Computed values

We ran r²SCAN+rVV10 on amorphous 36.9Ta2O5·29.8TiO2·5Nb2O5·28.4TeO2 (remark: a learned potential made the glass) and found that its material density is 6.38 g cm⁻³.